First-principles data

* SnAl4SiSe2 [I-4]: WC incompressibility 56 GPa